First-principles data

Formula; Symmetry; System; Theory; Calculated energy gap [eV]; measured
FePt4Zn; P4/mmm; -; HSE06; 0.00; -
tetragonal ordered Si₀.₅Sn₀.₅; #82; -; HSE06; 1.01; -
trigonal Sr₃Ga₃Ge₂TaO₁₄; #150; -; DD-RSH-CAM; 7.37; -
MAX-phase GaNb₂C; -; +1% [0001] uniaxial strain, lateral dimensions fixed; r²SCAN; 0.00; -
tetragonal BiTi₂Hf₂Sb; #107; -; HSE06; 0.00; -
monoclinic Zn₂Hg₄SnCdTe₈; #8; -; r²SCAN; 0.30; -
orthorhombic In₂K₂O₂TeS; #25; -; LDA; 0.00; -
tetragonal CuSe; #87; fixed AuSe cell; HSE06; 0.00; -
monoclinic C₆HCl₂N₃O₆; #5; external pressure of 1.5 GPa; HSE06+D3; 3.72; -
hexagonal GaCo₂La; #194; -; PBEsol+SOC; 0.00; -
monoclinic AsSe; #14; [010] axis strained uniaxially by +1%; HSE06+D3(BJ); 1.83; "unstrained AsSe (amorphous): optical gap = 1.55 eV (298 K, glass; edge at 15% transmission, 0.178 cm thick (absorption about 8 cm-1), optical transmission)"
monoclinic SeOF₂; #11; -; LDA; 3.75; -